wurtzite GaN in P63mc, B on Ga's site next to Ca on Ga's site, charge 0, spin 1/2, about Cs symmetry, nucleus: Ca with 4 N at 2.22 to 2.29 Å, part of the defect, 3.14 Å from the atom with the most spin
functional: HSE06
remark: the isotropic part lacks core polarization
principal ⁴³Ca hyperfine coupling smallest in magnitude: 0.27 MHz
intermediate-magnitude principal value of the ⁴³Ca hyperfine tensor: -0.29 MHz
largest principal ⁴³Ca hyperfine interaction constant by absolute value: 0.34 MHz

β-Ga2O3, defect pair of a carbon substitutional on oxygen and a calcium substitutional on gallium, charge 0, spin 1/2, on the O site with 3 Ga at a mean 1.91 Å and the Ga site with 6 O at a mean 2.00 Å, about C1 symmetry, nucleus: Ca with 5 O at 2.16 to 2.34 Å and 1 C at 2.58 Å, part of the defect, 2.58 Å from the atom with the most spin
functional: HSE06
remark: the isotropic part lacks core polarization
principal ⁴³Ca hyperfine coupling smallest in magnitude: -16.7 MHz
intermediate-magnitude principal value of the ⁴³Ca hyperfine tensor: -16.8 MHz
largest principal ⁴³Ca hyperfine interaction constant by absolute value: -24.7 MHz